Simulation summary

hcp Ru asymmetric GB, 64°, (8 -9 1 12)/(3 2 -5 -18); r2SCAN + Landauer transport (remark: this method missed its lab check; a form of nearly equal energy has another resistance); Sharvin-corrected specific resistance 0.692 fΩ m²; ⟨R⟩ for electrons impinging from the (8 -9 1 12) grain 53.5 %; ⟨R⟩ for electrons impinging from the (3 2 -5 -18) grain 55.4 %; Landauer–Büttiker conductance per unit area 0.7867 ×10¹⁵ S/m²
Σ9 (221)/[1-10] symmetrical tilt grain boundary of fcc aluminum; PBEsol + Landauer transport (remark: the same calculation in r2SCAN missed its lab check); Sharvin-corrected specific resistance 0.347 fΩ m²; average electron reflection coefficient 33.7 %; Landauer–Büttiker conductance per unit area 0.9697 ×10¹⁵ S/m²
the Σ19 (32-50) twin boundary in WC-type MoP; r2SCAN + Landauer transport (remark: this method missed its lab check on pure metals' clean boundaries); Sharvin-corrected specific resistance 2.68 fΩ m²; average electron reflection coefficient 61.7 %; Landauer–Büttiker conductance per unit area 0.2305 ×10¹⁵ S/m²
fcc iridium(111) electrodes sandwiching roughly 10 Å of melt-quenched W2N, the lowest in energy of 3 small samples, listed from the bottom up, close-packed rows parallel, the two leads aligned; LAK + Landauer transport (remark: the same calculation in r2SCAN missed its lab check on sharp joins of pure metals; a learned potential made the glass); Sharvin-corrected specific resistance 3.62 fΩ m²; average electron reflection coefficient 87.1 %; Landauer–Büttiker conductance per unit area 0.2405 ×10¹⁵ S/m²
the asymmetric 35.4° grain boundary (1 -4 1)/(-11 -4 5) (Σ27) in CsCl-type OsAl; PBEsol+SOC + Landauer transport (remark: the same calculation in r2SCAN missed its lab check on pure metals' clean boundaries); Sharvin-corrected specific resistance 1.75 fΩ m²; ⟨R⟩ for electrons impinging from the (1 -4 1) grain 68.2 %; ⟨R⟩ for electrons impinging from the (-11 -4 5) grain 68.4 %; Landauer–Büttiker conductance per unit area 0.3893 ×10¹⁵ S/m²
CsCl-type NiAl(110) / 4 atomic planes of bcc Ta(110) / CsCl-type NiAl(110) junction, listed from the bottom up, matched at 4:6:4 surface cells, each crystal's close-packed rows turned from the last one's by 16° then 16°; LAK + Landauer transport (remark: the same calculation in r2SCAN missed its lab check on sharp joins of pure metals; an idealized interface); Sharvin-corrected specific resistance 2.12 fΩ m²; average electron reflection coefficient 68.5 %; Landauer–Büttiker conductance per unit area 0.3235 ×10¹⁵ S/m²
hcp Ru(0001) / Ta-terminated rocksalt TaN(111) (3 atomic planes) / hcp Ru(0001), listed from the bottom up, matched at 4:3:4 surface cells, strained by up to 0.3%, each crystal's close-packed rows turned from the last one's by 30° then 30°; PBEsol + Landauer transport (remark: the same calculation in r2SCAN missed its lab check on sharp joins of pure metals; an idealized interface); Sharvin-corrected specific resistance 0.889 fΩ m²; average electron reflection coefficient 59.6 %; Landauer–Büttiker conductance per unit area 0.6702 ×10¹⁵ S/m²
the bcc W(110) / 12.3 Cl atoms per nm² / bcc W(110) junction, listed from the bottom up, close-packed rows parallel; PBEsol+SOC + Landauer transport (remark: the same calculation in r2SCAN missed its lab check on sharp joins of pure metals; an idealized interface; a lower structure may exist); Sharvin-corrected specific resistance 90.2 fΩ m²; average electron reflection coefficient 98.5 %; Landauer–Büttiker conductance per unit area 0.01093 ×10¹⁵ S/m²
the Σ3 (11-1)/(-1-15)[1-10] asymmetric tilt grain boundary in rock-salt HfN; LAK + Landauer transport (remark: the same calculation in r2SCAN missed its lab check on pure metals' clean boundaries); Sharvin-corrected specific resistance 1.88 fΩ m²; ⟨R⟩ for electrons impinging from the (11-1) grain 69.3 %; ⟨R⟩ for electrons impinging from the (-1-15) grain 66.9 %; Landauer–Büttiker conductance per unit area 0.3624 ×10¹⁵ S/m²
Σ51 (117)[1-10] symmetric tilt grain boundary in fluorite NiSi2; r2SCAN + Landauer transport (remark: this method missed its lab check on pure metals' clean boundaries; a lower structure may exist; may depend on the cell's size; may not be converged); Sharvin-corrected specific resistance 5.61 fΩ m²; average electron reflection coefficient 74.4 %; Landauer–Büttiker conductance per unit area 0.1326 ×10¹⁵ S/m²
bcc W(110) / C54 TiSi2(001) junction, listed from the bottom up, matched at 11:4 surface cells, strained by up to 1.7%, each crystal's close-packed rows turned from the last one's by 12°, with a the shortest axis and c the longest; PBEsol+SOC + Landauer transport (remark: the same calculation in r2SCAN missed its lab check on sharp joins of pure metals; an idealized interface); Sharvin-corrected specific resistance 2.05 fΩ m²; mean electron reflectivity seen from the lower W 63.4 %; mean backscattering probability for electrons from the upper TiSi2 48.3 %; Landauer–Büttiker conductance per unit area 0.2730 ×10¹⁵ S/m²
Σ13 (431)[-111] symmetric tilt grain boundary in CsCl-type IrAl; LAK + Landauer transport (remark: the same calculation in r2SCAN missed its lab check on pure metals' clean boundaries; may not be converged); Sharvin-corrected specific resistance 10.2 fΩ m²; average electron reflection coefficient 74.3 %; Landauer–Büttiker conductance per unit area 0.07266 ×10¹⁵ S/m²
Σ31 (7-32)[11-2] symmetric tilt grain boundary in bcc Mo; PBEsol + Landauer transport (remark: the same calculation in r2SCAN missed its lab check); Sharvin-corrected specific resistance 0.913 fΩ m²; average electron reflection coefficient 53.4 %; Landauer–Büttiker conductance per unit area 0.5852 ×10¹⁵ S/m²
Σ3 (111)[1-10] symmetric tilt grain boundary in bcc Ta; r2SCAN + Landauer transport (remark: this method missed its lab check; a lower structure may exist; may depend on the cell's size; may not be converged); Sharvin-corrected specific resistance 0.991 fΩ m²; average electron reflection coefficient 63.0 %; Landauer–Büttiker conductance per unit area 0.6357 ×10¹⁵ S/m²
Σ19 (116)[1-10] symmetric tilt grain boundary in CsCl-type RuAl; PBEsol + Landauer transport (remark: the same calculation in r2SCAN missed its lab check on pure metals' clean boundaries; its magnetic state is unsure); Sharvin-corrected specific resistance 0.585 fΩ m²; average electron reflection coefficient 43.1 %; Landauer–Büttiker conductance per unit area 0.7378 ×10¹⁵ S/m²
fcc rhodium (113) grain boundary (Σ11, symmetric tilt about [1-10]); PBEsol + Landauer transport (remark: the same calculation in r2SCAN missed its lab check); Sharvin-corrected specific resistance 0.201 fΩ m²; average electron reflection coefficient 32.1 %; Landauer–Büttiker conductance per unit area 1.593 ×10¹⁵ S/m²